Relaxed structures from a DFT study of the aqueous cleavage of the Si-N bond of SiF3-N(SiH3)2 (a cluster model of silicon nitride) by water (helped by acetic acid); 3 further explicit waters

They can include metastable forms and fragments. Learned potentials proposed many of the starting structures.

The reactants' complex (2 C, 3 F, 18 H, 1 N, 6 O and 3 Si atoms, singlet), relaxed in B3LYP-D4 in a continuum of water:
33
pbc="F F F"
F -0.383 1.346 -0.675
Si -0.734 1.865 0.787
F 0.121 3.184 1.03
F -2.241 2.38 0.629
N -0.65 0.752 2.04
Si -2.029 -0.298 2.429
Si 0.722 0.547 3.137
O 1.865 -0.756 -2.924
C -2.909 -1.56 -1.493
C -1.41 -1.487 -1.533
O -0.79 -1.211 -2.562
O -0.83 -1.714 -0.375
O 1.744 -1.464 -0.242
O 2.527 1.783 -2.098
O 2.182 1.124 0.529
H -1.51 -1.653 2.719
H -2.72 0.219 3.634
H -2.962 -0.314 1.287
H 0.119 0.19 4.446
H 1.602 -0.564 2.721
H 1.476 1.81 3.266
H 0.187 -1.598 -0.387
H 0.894 -0.94 -2.859
H -3.249 -2.339 -0.796
H -3.311 -1.731 -2.499
H -3.284 -0.592 -1.12
H 2.996 1.346 1.005
H 2.022 -1.367 -1.178
H 1.93 -0.574 0.146
H 1.865 2.41 -2.427
H 2.275 0.912 -2.491
H 2.164 -1.159 -3.752
H 2.322 1.454 -0.395

The products' complex (2 C, 3 F, 18 H, 1 N, 6 O and 3 Si atoms, singlet), relaxed in B3LYP-D4 in a continuum of water:
33
pbc="F F F"
F -2.606 2.342 -2.241
Si -2.341 0.75 -1.685
F -2.086 -0.825 -1.139
F -3.465 0.204 -2.745
N 1.058 -0.994 -1.101
Si 2.577 -0.172 -0.53
Si 1.147 -2.253 -2.411
O -2.831 1.179 -0.133
C -0.302 2.57 1.424
C -0.331 1.255 2.15
O -1.309 0.411 1.847
O 0.505 0.932 2.988
O -0.153 -2.143 1.081
O 1.599 -1.625 3.142
O -0.733 0.811 -2.154
H 3.258 0.329 -1.74
H 2.153 0.916 0.368
H 3.37 -1.205 0.162
H 2.197 -3.206 -1.999
H 1.509 -1.538 -3.65
H -0.183 -2.88 -2.486
H -3.085 2.11 -0.038
H 0.511 -2.122 1.812
H -0.104 2.381 0.357
H -1.28 3.069 1.494
H 0.486 3.211 1.835
H -1.914 0.744 1.108
H 0.379 -0.256 -1.442
H 1.192 -0.733 3.211
H 1.394 -2.062 3.982
H -0.758 -1.415 1.318
H 0.582 -1.437 -0.253
H -0.437 1.652 -2.533

An intermediate (2 C, 3 F, 18 H, 1 N, 6 O and 3 Si atoms, singlet), relaxed in B3LYP-D4 in a continuum of water:
33
pbc="F F F"
F 2.199 -0.323 -0.533
Si 1.847 0.187 1.118
F 1.562 0.595 2.744
F 3.371 -0.274 1.507
N 1.55 1.814 0.575
Si 1.549 3.112 1.74
Si 1.186 2.125 -1.103
O -1.718 -0.531 2.064
C -0.784 -2.953 -3.218
C -0.032 -2.277 -2.116
O 1.087 -1.692 -2.499
O -0.407 -2.254 -0.942
O 0.64 -0.969 1.21
O -2.846 -2.034 0.313
O -2.234 1.943 1.52
H 1.607 4.392 0.987
H 2.729 3.068 2.634
H 0.318 3.156 2.574
H 0.604 3.489 -1.189
H 2.376 2.094 -1.989
H 0.173 1.179 -1.627
H -1.932 0.444 1.845
H -2.243 -1.125 1.409
H -1.055 -2.206 -3.98
H -0.131 -3.695 -3.704
H -1.685 -3.438 -2.827
H 1.517 -1.217 -1.738
H -2.064 2.142 0.584
H 0.405 -1.449 0.381
H -2.056 -2.266 -0.229
H -3.178 -2.875 0.666
H -1.625 2.52 2.011
H -0.731 -0.679 1.811

An intermediate (2 C, 3 F, 18 H, 1 N, 6 O and 3 Si atoms, singlet), relaxed in B3LYP-D4 in a continuum of water:
33
pbc="F F F"
F -1.545 -0.684 -0.162
Si -0.334 -1.421 -0.959
F -0.376 -3.052 -0.967
F -1.161 -1.352 -2.404
N 0.59 -1.597 0.81
Si 2.356 -1.982 0.656
Si -0.257 -2.694 1.977
O 0.966 -0.563 -1.47
C -2.355 1.898 1.851
C -0.917 1.662 1.505
O -0.176 0.899 2.121
O -0.494 2.366 0.464
O -1.468 2.197 -2.258
O 0.574 0.941 -3.619
O 1.902 1.798 -0.332
H 2.753 -2.641 1.922
H 3.105 -0.725 0.487
H 2.531 -2.914 -0.472
H -1.711 -2.623 1.748
H 0.092 -2.235 3.337
H 0.263 -4.056 1.739
H 0.874 -0.096 -2.352
H 0.52 -0.644 1.219
H -2.977 1.772 0.952
H -2.477 2.938 2.192
H -2.679 1.208 2.639
H 1.705 0.906 -0.698
H -1.241 2.233 -1.308
H 0.48 2.163 0.241
H 1.301 1.569 -3.747
H 2.548 1.648 0.376
H -0.148 1.462 -3.186
H -2.245 1.62 -2.304

An intermediate (2 C, 3 F, 18 H, 1 N, 6 O and 3 Si atoms, singlet), relaxed in B3LYP-D4 in a continuum of water:
33
pbc="F F F"
F 2.13 -0.224 -0.633
Si 1.915 0.473 0.937
F 1.617 1.001 2.511
F 3.134 -0.474 1.472
N 2.231 2.067 0.341
Si 2.273 3.401 1.477
Si 2.481 2.331 -1.373
O -3.555 -1.123 2.296
C -1.294 -2.387 -3.209
C -0.471 -1.679 -2.183
O 0.737 -1.345 -2.583
O -0.87 -1.441 -1.037
O 0.344 -0.215 0.944
O -3.42 -2.159 -0.203
O -1.268 0.101 2.741
H 2.673 4.615 0.726
H 3.273 3.192 2.552
H 0.951 3.671 2.093
H 2.623 3.792 -1.585
H 3.715 1.683 -1.879
H 1.329 1.871 -2.184
H -4.304 -0.508 2.306
H -3.546 -1.514 1.382
H -2.358 -2.329 -2.952
H -1.105 -1.975 -4.209
H -0.986 -3.446 -3.216
H 1.251 -0.912 -1.853
H -0.388 -0.083 1.774
H -0.058 -0.687 0.152
H -2.516 -1.948 -0.532
H -3.471 -3.127 -0.215
H -0.923 -0.256 3.575
H -2.143 -0.369 2.569

An intermediate (2 C, 3 F, 18 H, 1 N, 6 O and 3 Si atoms, singlet), relaxed in B3LYP-D4 in a continuum of water:
33
pbc="F F F"
F 1.551 -1.058 1.487
Si 1.009 0.525 1.277
F 2.446 1.169 1.866
F 0.461 2.029 0.769
N 0.069 0.534 2.801
Si -0.954 1.885 3.139
Si 0.196 -0.819 3.867
O -0.375 -0.187 0.25
C -1.723 1.615 -4.197
C -1.002 0.815 -3.155
O -0.172 -0.079 -3.652
O -1.169 0.984 -1.946
O 1.304 -1.539 -2.015
O -0.357 -2.815 -0.261
O 1.989 0.483 -0.445
H -0.216 3.169 3.27
H -2.017 2.085 2.117
H -1.645 1.652 4.435
H -0.349 -2.08 3.295
H -0.589 -0.537 5.098
H 1.592 -1.094 4.301
H -0.622 0.239 -0.626
H -0.405 -1.175 0.136
H -2.431 2.309 -3.73
H -2.251 0.935 -4.883
H -0.986 2.176 -4.795
H -0.019 -3.396 0.44
H 1.823 -0.308 -1.036
H 0.781 -2.17 -1.466
H -1.18 -3.226 -0.569
H 0.328 -0.607 -2.955
H 2.949 0.548 -0.317
H 1.962 -2.063 -2.499
